Calculated properties

At the r2SCAN+U level, monoclinic Co₇CdB₁₆O₃₂ (space group #5) shows a heat of formation of -2.27 eV per atom. At the r2SCAN meta-GGA level, the (130) surface of Ni3RuGe2 (space group Pmc21) (no spin) shows a work function of 4.83 eV. According to r2SCAN meta-GGA, HfTi3N2 (space group Amm2) has a heat of formation of -1.40 eV per atom. At the r2SCAN meta-GGA level, BaGdO2 (space group R-3m) shows a heat of formation of -2.95 eV per atom. At the r2SCAN meta-GGA level, cubic Ir₂Bi₂O₇ (space group #227) shows an elongation of the equilibrium crystal shape of 1, a flatness of the Wulff polyhedron of 1, a weighted surface energy of the Wulff shape of 1.186 J/m2, a nanoparticle formation energy (size 5 nm) of -0.994 eV per atom and a sphericity of the Wulff shape of 0.96. At the r2SCAN meta-GGA level, orthorhombic GaRh₂Y₂(001) (space group #71) shows an Ead (intact CH₄, r2SCAN) of -0.13 eV. At the r2SCAN+rVV10 level, rhombohedral Mg₁₅Ba₂Na₂(112̄3) (space group #166) shows a surface formation energy of 0.73 J/m2. At the r2SCAN+rVV10 level, tetragonal InCs₄I₅ (space group #79) shows a G-modulus of 4 GPa and a modulus of elasticity of 11 GPa. According to HSE06 hybrid DFT, tetragonal Ga₂Sr₃O₆ (space group #139) has a computed band gap of 2.85 eV. At the r2SCAN+rVV10 level, orthorhombic KSCN(101) shows a surface formation energy of 0.31 J/m2. According to r2SCAN meta-GGA, a P interstitial in D03-ordered CoFe₃ (remark: sensitive to the k-mesh) has a single-atom phosphorus binding energy in the host of -2.74 eV. At the r2SCAN meta-GGA level, trigonal Al₂GaP₃ (space group #156) shows a bulk modulus B of 89 GPa.